Relaxed structures from a DFT study of an ordered monolayer of the carboxylic acid C19H38O2 (R-COOH → RCOO* + ½ H2, R = octadecyl) on bare CoSi2(111), ending in a Si-Co-Si trilayer

They can include metastable forms, forms that only their symmetry keeps from distorting, and reference structures, such as a clean host or a free molecule. Many lattices were held, and may come from another functional. Learned potentials proposed many of the starting structures, and made any amorphous part.

A slab (38 C, 12 Co, 74 H, 4 O and 24 Si atoms), relaxed in rev-vdW-DF2 with the first 12 atoms held:
152
Lattice="3.7529 6.5001 0 -3.7529 6.5001 0 0 0 54" pbc="T T F"
Si 0 0 1
Si -1.876 3.25 1
Si 1.877 3.25 1
Si 0 6.5 1
Co 0 2.167 1.766
Co -1.877 5.417 1.766
Co 1.876 5.417 1.766
Co 0 8.667 1.766
Si 0 4.333 2.532
Si -1.877 7.583 2.532
Si 1.876 7.583 2.532
Si 0 10.834 2.532
Si 0.053 8.628 4.043
Si -0.06 2.199 4.08
Si -1.816 5.38 4.051
Si 1.821 5.447 4.068
Co -1.869 7.578 4.798
Co 0.017 10.822 4.76
Co -0.013 4.344 5.136
Co 1.845 7.591 5.13
Si -3.713 6.472 5.365
Si -1.825 9.729 5.387
Si -0.128 6.565 5.803
Si 1.77 9.822 5.777
Si -0.267 10.986 7.018
Si -2.127 7.71 7.117
Si -0.462 4.589 7.433
Si 1.393 7.869 7.422
Co 3.312 6.744 7.501
Co 1.462 3.465 7.55
Co 1.461 10.038 8.192
Co -0.42 6.711 8.28
Si 1.631 5.556 8.405
Si -0.286 2.306 8.536
Si -2.56 5.775 8.72
Si -0.529 9.098 8.665
O 1.748 5.56 10.203
O 0.184 2.012 10.304
O -0.203 6.686 10.269
O -2.835 6.346 10.476
C 0.81 6.207 10.838
C -3.12 7.497 10.961
H 1.784 8.482 11.933
H 0.038 8.408 12.073
C 0.995 6.488 12.296
H 1.669 3.174 12.453
C -2.906 7.672 12.452
C 0.969 8.007 12.511
H 1.933 6.033 12.647
H -0.079 3.118 12.654
H -1.961 7.153 12.691
H 0.163 6.02 12.852
H 0.056 0.587 12.963
C 0.857 2.618 12.96
H -1.996 3.91 13.638
H 0.006 10.263 13.776
C 1.061 8.387 13.979
C 0.958 9.892 14.203
H 2.007 8.011 14.414
C 1.021 2.719 14.487
H 1.762 4.749 14.507
H 0.254 7.877 14.542
H 0.008 4.619 14.635
H -1.771 8.763 14.792
H 0.233 2.122 14.985
C 0.955 4.167 14.989
H -2.013 5.789 15.433
H -0.017 12.136 15.559
C 1.043 10.253 15.68
C -2.817 5.245 15.968
H -1.758 3.369 16.096
H 0.245 9.717 16.231
H 1.754 6.412 16.377
C 1.047 4.369 16.506
H 0.001 6.263 16.493
H 1.998 3.948 16.885
C 0.949 5.851 16.892
H 0.243 3.799 17.011
H -2.038 7.584 17.294
H -0.04 0.931 17.417
C -2.738 5.543 17.462
C -2.842 7.023 17.811
H -1.788 5.138 17.863
H 0.212 11.486 17.985
H 1.715 8.189 18.186
H -0.037 8.033 18.311
C 1.022 6.144 18.394
C 0.915 7.64 18.719
H 1.971 5.747 18.804
H 0.217 5.596 18.92
H -2.067 9.318 19.175
H -0.067 2.659 19.3
C -2.76 7.275 19.313
C 0.886 2.249 19.688
H -1.809 6.864 19.702
H -3.561 6.705 19.824
H 1.679 10.007 19.998
H -0.073 9.847 20.132
C 0.993 7.961 20.215
C 0.882 9.456 20.534
H 1.946 7.571 20.623
H 0.194 7.413 20.751
H 1.667 4.539 21.031
C 0.97 2.499 21.191
H -0.086 4.385 21.163
C 0.868 3.978 21.553
H -1.831 8.588 21.579
H 0.168 1.934 21.705
H -2.092 5.314 21.837
C 0.969 9.767 22.031
H -0.092 11.657 21.978
H 1.922 9.37 22.431
C 0.864 11.257 22.369
H 0.171 9.215 22.566
H 1.649 6.289 22.872
H -0.103 6.133 23.009
C 0.957 4.248 23.052
H 1.911 3.844 23.442
C 0.852 5.731 23.401
H 0.159 3.687 23.577
H -2.109 7.092 23.709
H -0.108 0.429 23.848
C -2.795 5.043 23.87
C -2.904 6.526 24.233
H -1.838 4.642 24.257
H 0.165 10.979 24.399
H 1.637 8.052 24.716
C 0.944 6.011 24.899
H -0.115 7.897 24.858
C 0.84 7.494 25.247
H 1.898 5.607 25.288
H 0.147 5.451 25.426
H -2.116 8.842 25.585
H -0.115 2.185 25.714
C -2.809 6.795 25.737
C 0.838 1.777 26.104
H -1.853 6.391 26.122
H 0.149 12.73 26.262
H 1.634 9.836 26.579
C 0.938 7.776 26.746
H -0.126 9.679 26.732
H 1.893 7.372 27.128
C 0.834 9.264 27.078
H 0.144 7.217 27.274
H 1.634 4.109 27.481
C 0.925 2.046 27.608
H -0.13 3.959 27.624
C 0.828 3.531 27.962
H -1.878 8.135 27.995
H 0.123 1.488 28.125
H 0.911 9.451 28.161
H 0.902 3.693 29.048

A slab (38 C, 12 Co, 74 H, 4 O and 24 Si atoms), relaxed in rev-vdW-DF2 with the first 12 atoms held:
152
Lattice="-7.5057 0 0 0 -6.5001 0 0 0 54" pbc="T T F"
Si -5.629 -3.25 1
Si -1.876 -3.25 1
Si -3.753 0 1
Si 0 0 1
Co -3.753 -4.333 1.766
Co 0 -4.333 1.766
Co -5.629 -1.083 1.766
Co -1.877 -1.083 1.766
Si -5.629 -5.417 2.532
Si -1.877 -5.417 2.532
Si -3.753 -2.167 2.532
Si 0 -2.167 2.532
Si -5.618 -1.021 4.048
Si -1.886 -1.024 4.05
Si -3.747 -4.384 4.059
Si -0.008 -4.409 4.078
Co -0.009 -2.164 4.762
Co -3.744 -2.145 4.786
Co -5.597 -5.434 5.084
Co -1.915 -5.444 5.112
Si -5.622 -3.195 5.362
Si -1.886 -3.208 5.42
Si -0.002 -0.102 5.663
Si -3.761 -0.15 5.797
Si -0.002 -2.538 7.041
Si -3.747 -2.468 7.077
Si -5.611 -5.949 7.379
Si -1.922 -5.948 7.41
Co -5.605 -3.746 7.504
Co -1.877 -3.729 7.616
Co -0.009 -0.453 7.948
Co -3.798 -0.506 8.289
Si -7.472 -4.666 8.508
Si -3.769 -4.62 8.48
Si -5.743 -1.757 8.564
Si -1.818 -1.698 8.601
O -7.348 -4.108 10.3
O -6.027 -2.229 10.278
O -3.771 -0.477 10.316
O -1.92 -1.762 10.414
C -6.743 -3.124 10.862
C -2.891 -1.086 10.976
H -0.052 -0.888 12.19
H -5.825 -1.043 12.341
C -6.877 -2.931 12.353
H -3.861 -5.568 12.459
H -2.1 -5.505 12.511
C -2.917 -1.007 12.48
H -0.327 -3.38 12.673
C -6.773 -1.447 12.731
H -6.074 -3.517 12.845
H -3.813 -1.547 12.838
C -2.977 -6.039 12.926
H -2.037 -1.519 12.895
H -0.157 -5.666 14.021
H -5.903 -5.738 14.069
C -6.868 -1.166 14.228
C -3.023 -5.859 14.44
H -3.95 -3.906 14.365
H -2.185 -3.868 14.385
C -6.815 -6.167 14.528
H -0.295 -1.593 14.647
C -3.062 -4.382 14.829
H -6.04 -1.678 14.76
H -3.907 -6.38 14.855
H -2.143 -6.341 14.908
H -5.941 -3.873 15.835
H -0.199 -3.858 15.818
C -6.84 -5.832 16.018
H -3.978 -2.164 16.209
H -2.213 -2.153 16.214
C -6.831 -4.331 16.306
C -3.081 -4.129 16.334
H -5.971 -6.307 16.517
H -0.23 -6.289 16.485
C -3.094 -2.642 16.678
H -3.964 -4.622 16.784
H -2.199 -4.608 16.801
H -5.963 -2.03 17.624
H -0.221 -2.034 17.612
C -6.843 -4 17.799
H -3.99 -0.388 18.023
H -2.224 -0.381 18.03
C -6.847 -2.501 18.095
C -3.099 -2.354 18.177
H -5.963 -4.467 18.285
H -0.222 -4.469 18.273
C -3.107 -0.862 18.499
H -3.981 -2.836 18.642
H -2.216 -2.828 18.646
H -5.982 -0.205 19.423
H -0.241 -0.213 19.411
C -6.857 -2.178 19.589
H -4.008 -5.097 19.826
H -2.242 -5.085 19.845
C -6.865 -0.68 19.892
C -3.115 -0.56 19.995
H -0.235 -2.652 20.062
H -5.975 -2.645 20.072
C -3.127 -5.566 20.31
H -3.996 -1.04 20.462
H -2.232 -1.029 20.471
H -6.015 -4.885 21.233
H -0.273 -4.904 21.211
C -6.878 -0.363 21.387
H -4.057 -3.303 21.638
C -6.898 -5.367 21.695
H -2.291 -3.278 21.658
C -3.147 -5.26 21.806
H -5.993 -0.826 21.869
H -0.252 -0.846 21.858
C -3.172 -3.766 22.121
H -4.027 -5.747 22.268
H -2.264 -5.722 22.287
H -6.061 -3.077 23.042
H -0.319 -3.098 23.025
C -6.92 -5.058 23.191
C -6.942 -3.562 23.505
H -4.103 -1.504 23.469
H -2.337 -1.483 23.473
C -3.195 -3.465 23.618
H -6.038 -5.521 23.676
H -0.297 -5.543 23.655
C -3.215 -1.972 23.941
H -4.076 -3.952 24.077
H -2.313 -3.931 24.098
H -6.091 -1.283 24.856
H -0.349 -1.294 24.852
C -6.96 -3.258 25.002
H -4.109 -6.21 25.314
H -2.345 -6.205 25.311
C -6.971 -1.765 25.323
C -3.22 -1.681 25.441
H -6.079 -3.729 25.482
H -0.338 -3.74 25.466
C -3.225 -0.191 25.778
H -4.1 -2.165 25.904
H -2.337 -2.158 25.907
H -6.091 -5.976 26.689
H -0.359 -5.977 26.683
C -6.976 -1.463 26.822
C -6.979 -6.465 27.121
H -4.112 -4.416 27.182
H -2.336 -4.416 27.175
C -3.223 -6.407 27.281
H -6.095 -1.938 27.293
H -0.353 -1.941 27.288
C -3.222 -4.914 27.603
H -4.104 -0.388 27.743
H -2.341 -0.388 27.74
H -6.982 -6.26 28.203
H -3.218 -4.73 28.689

A slab (38 C, 15 Co, 74 H, 4 O and 30 Si atoms), relaxed in rev-vdW-DF2 with the first 15 atoms held:
161
Lattice="-9.3821 3.2501 0 0 -6.5001 0 0 0 54" pbc="T T F"
Si -5.629 -3.25 1
Si -1.876 -3.25 1
Si -7.506 0 1
Si -3.753 0 1
Si 0 0 1
Co -3.753 -4.333 1.766
Co 0 -4.333 1.766
Co -5.629 -1.083 1.766
Co -1.877 -1.083 1.766
Co -7.506 2.167 1.766
Si -1.877 -5.417 2.532
Si -7.506 -2.167 2.532
Si -3.753 -2.167 2.532
Si 0 -2.167 2.532
Si -5.629 1.083 2.532
Si -3.774 -4.363 4.029
Si -5.663 -1.058 4.023
Si -9.351 -1.097 4.063
Si -1.812 -1.118 4.051
Si -7.528 2.201 4.063
Co -3.767 -2.188 4.78
Co -1.874 -5.493 4.918
Co -7.485 -2.108 4.92
Co -5.68 1.126 4.884
Co -9.349 1.051 5.095
Si -1.919 -3.288 5.417
Si -3.825 -0.038 5.421
Si -9.297 -3.222 5.713
Si -5.604 -3.201 5.668
Si -7.403 0.021 5.82
Si -3.55 -2.042 7.06
Si -1.555 -5.254 7.208
Si -7.294 -2.054 7.238
Si -5.501 1.209 7.202
Si -8.96 1.223 7.411
Co -1.564 -3.039 7.603
Co -3.471 0.218 7.604
Co -9.152 -3.118 8.048
Co -5.385 -3.092 7.985
Co -7.149 0.033 8.38
Si -3.456 -4.154 8.472
Si -1.746 -0.951 8.554
Si -9.266 -0.925 8.635
Si -5.074 -0.949 8.672
Si -7.231 2.409 8.815
O -2.22 -1.284 10.299
O -4.506 -1.12 10.426
O -9.359 -0.691 10.403
O -7.178 -0.128 10.39
C -3.35 -1.42 10.903
C -8.216 -0.487 11.007
H -4.127 -3.916 11.506
H -8.885 -2.784 11.929
H -5.312 -2.908 12.335
C -3.312 -2.05 12.272
C -4.265 -3.259 12.385
H -2.272 -2.355 12.465
C -8.172 -0.819 12.469
H -0.726 -5.015 12.678
C -9.042 -2.051 12.742
H -7.117 -0.993 12.732
H -3.582 -1.285 13.024
H -4.966 0.626 12.963
H -8.513 0.052 13.06
H -0.283 -1.302 13.38
H -2.978 -4.443 13.654
C -4.016 -4.056 13.668
C -4.982 1.269 13.865
H -6.02 1.652 13.937
H -7.706 -3.077 14.088
C -8.756 -2.728 14.072
C -0.31 -0.663 14.285
H -1.353 -0.296 14.357
H -4.074 -3.385 14.548
H -5.585 -1.411 14.477
H -0.948 -3.305 14.816
H -8.853 -2.012 14.911
H -3.612 0.066 15.036
C -4.652 0.441 15.113
C -5.591 -0.743 15.36
H -6.633 -0.375 15.45
H -8.326 1.36 15.42
C -9.359 1.75 15.512
C -0.94 -2.662 15.719
H -1.974 -2.272 15.816
H -6.18 -3.398 15.975
H -4.66 1.102 16.002
H -1.562 -5.318 16.256
H -9.356 2.393 16.413
H -4.194 -1.931 16.514
C -5.233 -1.556 16.608
H -8.945 -0.639 16.843
C -0.598 -3.505 16.941
C -6.173 -2.737 16.864
H -7.211 -2.363 16.965
C -1.552 -4.675 17.158
H -2.586 -4.291 17.264
H -6.776 1.112 17.448
H -5.229 -0.89 17.493
H -2.156 -0.831 17.713
H -0.592 -2.862 17.842
H -4.776 -3.944 17.999
C -5.811 -3.562 18.101
H -0.155 -5.892 18.271
C -6.761 1.763 18.344
C -1.191 -5.513 18.38
H -7.796 2.145 18.452
C -2.139 -0.184 18.612
H -3.174 0.198 18.724
H -7.372 -0.897 18.909
H -5.801 -2.906 18.993
H -2.735 -2.841 19.177
H -1.177 -4.866 19.279
H -5.369 0.54 19.466
C -6.403 0.925 19.572
H -0.735 -1.397 19.721
C -1.77 -1.018 19.834
C -7.356 -0.249 19.808
H -8.39 0.135 19.916
C -2.717 -2.191 20.074
H -3.751 -1.808 20.187
H -7.972 -2.912 20.385
H -6.389 1.572 20.47
H -3.308 -4.848 20.652
H -1.752 -0.369 20.731
H -5.966 -1.476 20.924
C -6.998 -1.088 21.034
H -1.311 -3.4 21.186
C -2.347 -3.021 21.3
C -7.953 -2.258 21.278
H -8.986 -1.872 21.388
C -3.293 -4.193 21.545
H -4.328 -3.81 21.651
H -6.977 -0.438 21.93
H -8.563 1.582 21.879
H -3.91 -0.341 22.135
H -2.328 -2.368 22.194
H -6.557 -3.475 22.398
C -7.59 -3.088 22.51
H -1.899 -5.408 22.668
C -2.931 -5.02 22.778
C -8.54 2.243 22.767
H -0.19 -0.623 22.882
C -3.89 0.317 23.026
H -4.919 0.711 23.132
H -7.569 -2.432 23.401
H -9.15 -0.429 23.382
H -4.539 -2.344 23.629
H -2.913 -4.363 23.669
H -7.134 1.042 23.887
C -8.168 1.42 24.002
H -2.508 -0.905 24.151
C -3.537 -0.512 24.261
C -9.118 0.249 24.251
H -0.765 -2.647 24.426
C -4.509 -1.666 24.498
H -5.535 -1.292 24.657
H -8.151 2.082 24.888
H -8.815 -0.343 25.129
H -3.516 0.148 25.147
H -4.23 -2.263 25.381

A slab (38 C, 15 Co, 74 H, 4 O and 30 Si atoms), relaxed in rev-vdW-DF2 with the first 15 atoms held:
161
Lattice="-9.3821 3.2501 0 0 -6.5001 0 0 0 54" pbc="T T F"
Si -5.629 -3.25 1
Si -1.876 -3.25 1
Si -7.506 0 1
Si -3.753 0 1
Si 0 0 1
Co -3.753 -4.333 1.766
Co 0 -4.333 1.766
Co -5.629 -1.083 1.766
Co -1.877 -1.083 1.766
Co -7.506 2.167 1.766
Si -1.877 -5.417 2.532
Si -7.506 -2.167 2.532
Si -3.753 -2.167 2.532
Si 0 -2.167 2.532
Si -5.629 1.083 2.532
Si -3.788 -4.358 4.044
Si -5.609 -1.093 4.037
Si -9.38 -1.088 4.05
Si -1.866 -1.117 4.054
Si -7.487 2.179 4.061
Co -1.902 -5.431 4.843
Co -3.743 -2.187 4.86
Co -7.485 -2.126 4.914
Co -9.344 1.065 4.935
Co -5.659 1.055 4.902
Si -0.008 -6.485 5.523
Si -1.872 -3.26 5.631
Si -5.622 -3.261 5.666
Si -3.757 -0.022 5.662
Si -7.491 0.012 5.804
Si -1.922 -5.429 7.151
Si -3.721 -2.203 7.161
Si -7.449 -2.096 7.24
Si -5.624 1.035 7.211
Si -9.335 1.04 7.281
Co -9.378 -3.229 7.765
Co -1.852 -3.262 7.918
Co -5.608 -3.312 7.956
Co -3.752 -0.028 7.972
Co -7.448 -0.001 8.291
Si -0.075 -4.42 8.642
Si -7.566 2.282 8.603
Si -3.701 -4.35 8.683
Si -5.474 -1.226 8.707
Si -1.841 -1.056 8.674
O -7.158 0.073 10.302
O -1.631 -1.356 10.356
O -7.571 2.281 10.376
C -7.157 1.166 10.931
O -1.926 -5.832 11.348
C -1.724 -0.538 11.427
H -2.463 -3.141 12.013
H -5.698 1.97 12.156
H -5.533 -0.589 12.258
C -6.571 1.3 12.299
H -7.919 -1.226 12.622
H -0.497 -1.711 12.697
C -1.53 -1.31 12.716
C -2.503 -2.487 12.901
H -7.281 1.873 12.921
H -3.538 -2.098 12.973
C -6.151 -0.002 12.963
H -3.181 -5.1 13.53
C -7.316 -0.85 13.471
H -1.599 -0.599 13.554
H -6.157 -2.657 13.711
H -5.498 0.253 13.813
H -1.144 -3.721 14.032
H -8.586 -3.259 14.125
H -7.99 -0.216 14.081
C -2.163 -3.303 14.152
C -6.821 -2.016 14.323
C -3.136 -4.452 14.427
H -4.156 -4.045 14.578
C -7.937 -2.862 14.93
H -2.124 -2.636 15.037
H -6.186 -1.623 15.14
H -3.721 -0.618 15.058
H -6.745 1.846 15.178
H -1.707 -5.671 15.504
H -8.592 -2.215 15.547
H -9.172 1.246 15.624
C -2.735 -5.284 15.65
C -7.407 2.491 15.789
C -3.674 0.045 15.944
H -4.704 0.429 16.093
C -8.503 1.636 16.417
H -2.684 -4.626 16.541
H -4.265 -2.602 16.549
H -6.76 -3.597 16.587
H -7.33 -0.174 16.579
H -2.241 -1.172 17.02
H -0.344 -4.014 17.117
H -9.139 2.271 17.065
C -3.269 -0.782 17.165
C -7.951 0.469 17.234
C -4.215 -1.951 17.444
H -5.243 -1.562 17.594
C -9.036 -0.379 17.893
H -4.814 -4.607 18.033
H -7.866 -2.193 18.041
H -7.265 0.857 18.011
H -3.222 -0.126 18.057
H -2.787 -3.182 18.509
H -0.877 -6.021 18.599
H -0.27 -2.986 18.553
C -3.813 -2.791 18.657
C -8.478 -1.548 18.703
C -4.763 -3.959 18.93
H -5.79 -3.569 19.081
C -0.179 -5.641 19.371
H -7.783 -1.162 19.474
H -5.36 -0.117 19.524
H -8.398 2.29 19.511
H -3.764 -2.143 19.554
H -3.332 -5.189 19.99
H -0.787 -4.996 20.036
C -4.359 -4.8 20.141
H -1.405 -1.538 20.07
C -9.006 2.935 20.175
C -5.305 0.533 20.419
H -6.331 0.921 20.576
C -0.711 -1.155 20.843
H -8.309 -3.184 20.947
H -4.307 -4.15 21.037
H -5.892 -2.127 21.029
H -8.939 0.271 20.997
H -3.865 -0.695 21.47
H -1.321 -0.506 21.501
H -1.947 -3.541 21.564
C -4.89 -0.305 21.629
C -0.16 -2.326 21.657
C -5.834 -1.471 21.919
H -6.86 -1.082 22.075
C -1.25 -3.157 22.334
H -8.842 1.309 22.423
H -0.092 -4.978 22.498
H -6.44 -4.113 22.538
H -4.831 0.348 22.522
H -2.487 -5.541 23.036
H -4.396 -2.699 22.972
H -1.854 -2.501 22.991
C -5.417 -2.302 23.133
C -0.704 -4.327 23.152
C -6.371 -3.459 23.429
H -7.391 -3.059 23.592
C -1.798 -5.164 23.815
H -0.014 -3.943 23.929
H -5.351 -1.644 24.022
H -0.647 -0.508 23.991
H -6.991 0.371 24.044
H -4.941 -4.695 24.476
H -2.406 -4.511 24.469
C -5.961 -4.3 24.639
C -1.247 0.164 24.627
C -6.923 1.045 24.915
H -2.054 -0.434 25.079
H -7.94 1.417 25.124
H -0.594 -5.981 25.441
H -5.896 -3.647 25.529
H -6.602 0.444 25.78

A slab (38 C, 15 Co, 74 H, 4 O and 30 Si atoms), relaxed in rev-vdW-DF2 with the first 15 atoms held:
161
Lattice="-9.3821 3.2501 0 0 -6.5001 0 0 0 54" pbc="T T F"
Si -5.629 -3.25 1
Si -1.876 -3.25 1
Si -7.506 0 1
Si -3.753 0 1
Si 0 0 1
Co -3.753 -4.333 1.766
Co 0 -4.333 1.766
Co -5.629 -1.083 1.766
Co -1.877 -1.083 1.766
Co -7.506 2.167 1.766
Si -1.877 -5.417 2.532
Si -7.506 -2.167 2.532
Si -3.753 -2.167 2.532
Si 0 -2.167 2.532
Si -5.629 1.083 2.532
Si -9.367 -1.089 4.046
Si -7.511 2.156 4.049
Si -3.737 -4.351 4.059
Si -5.632 -1.103 4.057
Si -1.865 -1.097 4.054
Co -1.846 -5.429 4.887
Co -7.505 -2.179 4.878
Co -3.748 -2.184 4.898
Co -0.004 -2.167 4.876
Co -5.633 1.075 4.876
Si -5.637 -3.25 5.646
Si -1.864 -3.252 5.643
Si -7.507 -0.009 5.636
Si -3.747 -0.005 5.565
Si -9.37 3.232 5.699
Si -1.813 -5.442 7.203
Si -7.51 -2.194 7.198
Si -3.726 -2.194 7.245
Si -0.007 -2.188 7.191
Si -5.647 1.077 7.202
Co -3.727 -0.003 7.821
Co -1.858 -3.301 7.929
Co -5.624 -3.246 7.936
Co -7.522 -0.021 7.913
Co -9.36 3.194 8.021
Si -3.771 -4.381 8.622
Si -5.616 -1.051 8.644
Si -9.352 -1.13 8.687
Si -1.895 -1.078 8.682
Si -7.466 2.126 8.701
O -2.071 -1.596 10.307
O -5.535 -1.085 10.349
O -6.061 1.043 10.967
C -5.871 -0.134 11.255
C -1.536 -1.062 11.44
O -1.202 0.111 11.518
H -2.347 -3.837 11.705
H -6.786 -2.583 11.877
H -0.362 -2.509 12.4
C -1.376 -2.08 12.545
C -2.394 -3.224 12.622
H -8 -1.516 12.607
C -5.969 -0.72 12.634
H -3.422 -2.814 12.671
C -6.963 -1.889 12.718
H -4.962 -1.097 12.891
H -3.136 0.622 13.164
H -6.218 0.084 13.343
H -7.701 2.044 13.279
H -1.332 -1.519 13.494
H -1.104 -4.538 13.746
C -2.117 -4.101 13.848
C -6.802 -2.646 14.031
C -3.117 -5.238 14.066
H -5.765 -3.03 14.088
H -4.139 -4.822 14.171
H -8.811 -3.432 14.201
C -7.771 2.686 14.179
H -3.686 -1.436 14.656
H -8.444 0.041 14.743
H -2.091 -3.466 14.756
H -6.917 -1.956 14.89
H -1.735 0.048 15.208
C -2.775 0.42 15.301
H -6.452 1.472 15.383
C -7.489 1.861 15.431
C -3.713 -0.766 15.537
H -4.758 -0.403 15.607
C -8.452 0.696 15.637
H -0.106 -2.168 15.715
H -4.317 -3.416 16.111
H -2.777 -5.43 16.197
H -9.084 -1.952 16.202
H -7.516 2.519 16.322
H -2.34 -1.961 16.714
C -3.38 -1.584 16.787
H -7.089 -0.517 16.797
C -8.126 -0.133 16.877
C -4.331 -2.763 17.005
H -5.371 -2.384 17.081
C -9.083 -1.3 17.097
H -0.736 -4.164 17.187
H -4.966 1.084 17.558
H -3.398 -0.925 17.676
H -0.321 -0.7 17.661
H -8.131 0.523 17.77
H -2.973 -3.987 18.167
C -4.008 -3.598 18.245
H -7.707 -2.516 18.241
C -8.743 -2.131 18.332
C -4.971 -4.768 18.456
H -6.007 -4.38 18.537
C -0.318 -0.048 18.556
H -1.353 0.339 18.647
H -5.614 -0.925 19.011
H -4.016 -2.949 19.141
H -0.942 -2.699 19.123
H -8.739 -1.478 19.227
H -3.614 0.501 19.609
C -4.648 0.892 19.692
H -8.326 1.983 19.699
C -9.361 2.37 19.791
C -5.613 -0.275 19.908
C -0.938 -2.046 20.017
H -6.647 0.115 19.996
H -1.972 -1.657 20.107
H -6.248 -2.935 20.48
H -1.562 -4.7 20.595
H -4.651 1.541 20.589
H -9.357 3.023 20.685
H -4.248 -1.504 21.055
C -5.282 -1.113 21.144
H -8.948 -0.015 21.163
C -0.6 -2.876 21.254
C -6.244 -2.278 21.372
C -1.561 -4.041 21.485
H -7.278 -1.889 21.459
H -2.595 -3.651 21.567
H -5.277 -0.46 22.038
H -6.876 1.567 21.965
H -0.595 -2.22 22.146
H -2.201 -0.186 22.076
H -4.876 -3.497 22.523
H -0.197 -5.257 22.645
C -5.909 -3.106 22.613
C -1.23 -4.864 22.73
C -6.868 2.229 22.853
H -7.901 2.617 22.947
C -2.196 0.476 22.964
H -3.228 0.871 23.048
H -5.904 -2.448 23.503
H -7.503 -0.438 23.458
H -1.229 -4.203 23.618
H -2.863 -2.183 23.565
H -5.49 1.022 24
H -0.839 -0.745 24.121
C -6.524 1.405 24.095
C -1.869 -0.35 24.209
C -7.486 0.24 24.326
C -2.847 -1.503 24.433
H -8.517 0.601 24.479
H -3.875 -1.128 24.572
H -6.52 2.068 24.98
H -1.865 0.314 25.094
H -7.205 -0.353 25.211
H -2.584 -2.097 25.322
